First-principles data

| compound | space group | case | method | result |
|---|---|---|---|---|
| CsNa2NbSe4 | I-42m | - | r2SCAN | computed VBM–CBM gap 2.04 eV |
| Sc2Hf6AsP3 | Amm2 | - | PBEsol | cell volume per atom 17.9 Å³ per atom |
| TaVPd | P4mm | at 4.5 GPa | PET-OMat-S (machine-learned potential) | cell volume per atom 15.3 Å³ per atom |
| MgBeMn4Se6 | P3m1 | - | r2SCAN | heat of formation -0.95 eV/atom |